Compound & Space group & Case & Functional & Remark & Phonon thermal conductivity at 300 K and a defect density of 1 × 10¹⁷ cm⁻³ [W m⁻¹ K⁻¹] & Lattice thermal conductivity at 300 K for a defect concentration of 1 × 10¹⁸ cm⁻³ [W m⁻¹ K⁻¹] & Phonon contribution to the thermal conductivity at 300 K with 1 × 10¹⁹ defects per cm³ [W m⁻¹ K⁻¹] & 300 K lattice thermal conductivity at a defect density of 1E20 cm-3 [W m⁻¹ K⁻¹] & Lattice part of the thermal conductivity at 300 K with 1 × 10²¹ defects per cm³ [W m⁻¹ K⁻¹] \\
\hline
3C-silicon carbide & F$\bar{4}$3m & vanadium atom occupying a Si lattice site, q = +1, without phonon-carrier scattering & PBEsol (partly with r2SCAN force constants) + T-matrix and Boltzmann transport & the same calculation in r2SCAN missed its lab check on dopants that give free carriers; the defect's scattering is probably a little low; may not be converged in the phonon mesh; from a small supercell, whose images affect the defect strongly & 482 & 475 & 424 & 264 & 117 \\